crystal; symmetry; system; functional; remark; result
amorphous SiO2 with 4.1 OH per nm²; -; "reaction Ru(tmm)(CO)3 → Ru(tmm)(CO)2* + CO (Ru(tmm)(CO)3 = tricarbonyl(trimethylenemethane)ruthenium) at a full inhibitor layer of butanoic acid (bound by nPrCOOH + OH* → C4H7O2* + H2O; 3.4 per nm²), 1.45 nm² cell"; r2SCAN+rVV10; "an unconfirmed saddle; one patch of a glass that a learned potential made; the slab has a lower form"; "Ru–O distance of the forming or breaking bond in the activated complex 2.97 Å; Ru–C distance of the forming or breaking bond in the activated complex 3.09 Å"
gas-phase reaction Hf(CH3)2Cp2 + SiH(OSiH3)3 → HfH(CH3)2Cp + Si(OSiH3)3(cyclo[CHCHCHCHCH]); -; "second reactant: a molecular model of a hydride; surface modeled: silica"; r2SCAN-D4//ωB97X-D3(BJ); "not checked against measurements; the saddle lies below the separated products; another of the model's groups binds in the highest saddle, which may lie too low"; activation enthalpy ΔH‡ at 298 K for the singlet pathway from isolated reactants 156.0 kJ mol⁻¹
W2N (fcc metal with ordered N in half of its octahedral holes)(001) / fcc Cu(111) junction; -; bottom-to-top order, 3:10 surface-cell match, maximum strain 1.1%, 14° twist between close-packed rows of successive crystals; r2SCAN meta-GGA; an idealized interface; "interlayer spacing (between the lower W2N and the upper Cu) 2.35 Å; minimum N–Cu separation between the underlying W2N and the overlying Cu 2.57 Å; minimum W–Cu separation between the underlying W2N and the overlying Cu 2.58 Å"
Co3Si; P63/mmc; -; rev-vdW-DF2; -; formation energy -0.26 eV atom⁻¹
gas-phase reaction Si(CH3)3(OCH(CH2N(CH3)2)(CH3)) → Si(CH3)3(OC(CH2)(CH3)) + HN(CH3)2; -; -; optB88-vdW//PBE0-D3(BJ); not checked against measurements; ΔrH(298 K) 56.7 kJ mol⁻¹
NiAl; Pm-3m; unsupported 1.82-nm-thick nanosheet with (110) faces, made, conduction along [001] at 300 K, 9 atomic planes thick; r2SCAN meta-GGA; not checked against measurements; "Sharvin conductance per unit width 22.9 G₀/nm; G_ballistic/A 0.976 ×10¹⁵ S/m²; conductance per unit cross section relative to bulk in the ballistic limit 0.988; conductivity relative to bulk at the same constant relaxation time 0.828"
gas-phase dissociative ionization e⁻ + SnH3(OSiMe3) → SnH3 + OSiMe3⁺ (rearranged) + 2 e⁻; -; -; PBE0-D3(BJ)//ωB97X-D3(BJ); not checked against measurements; thermodynamic energy threshold E_thr at 0 K 9.91 eV
bare W(110) surface; -; reaction RuO4 → RuO3* + O*, surface cell area 1.13 nm²; r2SCAN+rVV10; "not checked against measurements; other bonds change too"; ΔE_rxn (separated reactants → adsorbed products) -10.44 eV